Simulation summary

| Compound | Symmetry | Functional | Heat of formation [eV per atom] |
|---|---|---|---|
| In2Ga | Cmmm | DFT (PBEsol) | 0.04 |